formula; space group; case; functional; result
Ta4In; I4/m; (001) surface, 5.2 Å film; HSE06; work function Φ 3.6 eV
SrZn2; P63/mmc; -; PBEsol; formation energy -0.2 eV/atom